Calculated properties

| compound | symmetry | system | theory | result |
|---|---|---|---|---|
| ZnMoN₂ | #194 | - | PBEsol+DMFT | highest long-lived on-site d-electron moment in the paramagnetic (PM) phase 0.063 Bohr magnetons; maximum equal-time d-shell moment 1.655 Bohr magnetons |
| Mn3Si | Pm-3m | on the lattice of Mn3Ge | PBEsol+DMFT | highest long-lived on-site d-electron moment in the paramagnetic (PM) phase 2.813 Bohr magnetons; maximum equal-time d-shell moment 3.187 Bohr magnetons |
| ZrRuNiSi2 | I-4m2 | - | PBEsol+DMFT | highest long-lived on-site d-electron moment in the paramagnetic (PM) phase 0.064 Bohr magnetons; maximum equal-time d-shell moment 1.405 Bohr magnetons; quasiparticle mass enhancement factor m*/mb 1.096 |
| TiV₂ | #139 | - | PBEsol+DMFT | highest long-lived on-site d-electron moment in the paramagnetic (PM) phase 0.321 Bohr magnetons; maximum equal-time d-shell moment 1.938 Bohr magnetons; quasiparticle mass enhancement factor m*/mb 1.315 |
| TaMo₃ | #71 | - | PBEsol+DMFT | highest long-lived on-site d-electron moment in the paramagnetic (PM) phase 0.065 Bohr magnetons; maximum equal-time d-shell moment 1.755 Bohr magnetons; quasiparticle mass enhancement factor m*/mb 1.080 |
| NbZr₃C₂N₂ | #65 | lattice fixed to that of HfZr₃C₂N₂ | PBEsol+DMFT | highest long-lived on-site d-electron moment in the paramagnetic (PM) phase 0.066 Bohr magnetons; maximum equal-time d-shell moment 1.647 Bohr magnetons; quasiparticle mass enhancement factor m*/mb 1.037 |
| iron | #225 | - | PBEsol+DMFT | highest long-lived on-site d-electron moment in the paramagnetic (PM) phase 0.616 Bohr magnetons; maximum equal-time d-shell moment 1.918 Bohr magnetons; quasiparticle mass enhancement factor m*/mb 1.896 |
| Nb4CN3 | Amm2 | - | PBEsol+DMFT | highest long-lived on-site d-electron moment in the paramagnetic (PM) phase 0.083 Bohr magnetons; maximum equal-time d-shell moment 1.607 Bohr magnetons; quasiparticle mass enhancement factor m*/mb 1.084 |
| NbPt₃ | #123 | - | PBEsol+DMFT | highest long-lived on-site d-electron moment in the paramagnetic (PM) phase 0.071 Bohr magnetons; maximum equal-time d-shell moment 1.710 Bohr magnetons; quasiparticle mass enhancement factor m*/mb 1.033 |
| dinickel germanide | #194 | - | PBEsol+DMFT | highest long-lived on-site d-electron moment in the paramagnetic (PM) phase 0.080 Bohr magnetons; maximum equal-time d-shell moment 0.994 Bohr magnetons; quasiparticle mass enhancement factor m*/mb 1.353 |
| NaLiCoSnO₄ | #10 | - | PBEsol+DMFT | highest long-lived on-site d-electron moment in the paramagnetic (PM) phase 2.876 Bohr magnetons; maximum equal-time d-shell moment 2.899 Bohr magnetons |
| TaCoAl₅ | #123 | - | PBEsol+DMFT | highest long-lived on-site d-electron moment in the paramagnetic (PM) phase 0.061 Bohr magnetons; maximum equal-time d-shell moment 1.288 Bohr magnetons; quasiparticle mass enhancement factor m*/mb 1.050 |
| Zr2VC3 | P4/mmm | on the lattice of Ta2VC3 | PBEsol+DMFT | highest long-lived on-site d-electron moment in the paramagnetic (PM) phase 0.147 Bohr magnetons; maximum equal-time d-shell moment 1.732 Bohr magnetons; quasiparticle mass enhancement factor m*/mb 1.123 |
| TaW₂Mo₅ | #139 | - | PBEsol+DMFT | highest long-lived on-site d-electron moment in the paramagnetic (PM) phase 0.066 Bohr magnetons; maximum equal-time d-shell moment 1.752 Bohr magnetons; quasiparticle mass enhancement factor m*/mb 1.067 |
| Sr₂PtNi₃ | #166 | lattice fixed to that of Sr₂PtPd₃ | PBEsol+DMFT | highest long-lived on-site d-electron moment in the paramagnetic (PM) phase 0.255 Bohr magnetons; maximum equal-time d-shell moment 0.974 Bohr magnetons; quasiparticle mass enhancement factor m*/mb 1.986 |
| LaCo₂SiAs | #107 | - | PBEsol+DMFT | highest long-lived on-site d-electron moment in the paramagnetic (PM) phase 0.442 Bohr magnetons; maximum equal-time d-shell moment 1.431 Bohr magnetons; quasiparticle mass enhancement factor m*/mb 1.774 |
| TlVOBr₃Cl | #1 | - | PBEsol+DMFT | highest long-lived on-site d-electron moment in the paramagnetic (PM) phase 0.081 Bohr magnetons; maximum equal-time d-shell moment 1.584 Bohr magnetons |
| Zr4PdAu | P4/mmm | - | PBEsol+DMFT | highest long-lived on-site d-electron moment in the paramagnetic (PM) phase 0.026 Bohr magnetons; maximum equal-time d-shell moment 0.786 Bohr magnetons; quasiparticle mass enhancement factor m*/mb 1.006 |
| hexagonal vanadium diboride | - | - | PBEsol+DMFT | highest long-lived on-site d-electron moment in the paramagnetic (PM) phase 0.139 Bohr magnetons; maximum equal-time d-shell moment 1.762 Bohr magnetons; quasiparticle mass enhancement factor m*/mb 1.186 |
| LaCo | #166 | - | PBEsol+DMFT | highest long-lived on-site d-electron moment in the paramagnetic (PM) phase 0.326 Bohr magnetons; maximum equal-time d-shell moment 1.474 Bohr magnetons; quasiparticle mass enhancement factor m*/mb 1.385 |
| CoNi₂InSb | #156 | - | PBEsol+DMFT | highest long-lived on-site d-electron moment in the paramagnetic (PM) phase 0.399 Bohr magnetons; maximum equal-time d-shell moment 1.439 Bohr magnetons; quasiparticle mass enhancement factor m*/mb 1.585 |
| Ti₂NbAl₅ | #47 | - | PBEsol+DMFT | highest long-lived on-site d-electron moment in the paramagnetic (PM) phase 0.112 Bohr magnetons; maximum equal-time d-shell moment 1.727 Bohr magnetons; quasiparticle mass enhancement factor m*/mb 1.126 |
| vanadium diantimonide | #140 | - | PBEsol+DMFT | highest long-lived on-site d-electron moment in the paramagnetic (PM) phase 0.504 Bohr magnetons; maximum equal-time d-shell moment 1.954 Bohr magnetons; quasiparticle mass enhancement factor m*/mb 1.417 |
| HfNiSi | #139 | - | PBEsol+DMFT | highest long-lived on-site d-electron moment in the paramagnetic (PM) phase 0.093 Bohr magnetons; maximum equal-time d-shell moment 1.010 Bohr magnetons; quasiparticle mass enhancement factor m*/mb 1.207 |